Computed values

compound & space group & case & method & net spin magnetization integrated over the cell [μ_B] & maximum local spin moment [μ_B] \\
\hline
ordered In$_{1.5}$Al$_{0.5}$O$_{3}$ & No. 146 & substitutional Cd on the In site (Cd$_{In}$) (site 3 of 3), substituted fraction x = 1/12 & GGA-PBE & 1 & 0.099 \\